1. Nb$_{2}$CuGe (niobium copper germanide) (P4/mmm, No. 123): HSE06 bulk modulus 176 GPa
2. B$_{2}$Al$_{4}$P$_{5}$As (P3m1, No. 156), biaxially strained by +0.75% in the (0001) plane: r2SCANh theoretical smallest direct gap 1.513 eV, energy relative to the unstrained cell 1.194 meV/atom, mean in-plane stress, positive in tension 1.513 GPa
3. Sr$_{2}$Ca$_{2}$Pb$_{2}$P$_{2}$BiSb (Cm, No. 8): r2SCAN+SOC theoretical band gap 0.4 eV
4. Y$_{2}$PtSi (yttrium platinum silicide) (Amm2, No. 38): PET-OMAD-S (machine-learned potential) formation energy -1.1 eV/atom